compound	symmetry	theory	energy relative to the Pmn21 ordering [meV/atom]
Li₂SOH₂	Pm	GGA-PBEsol	23.65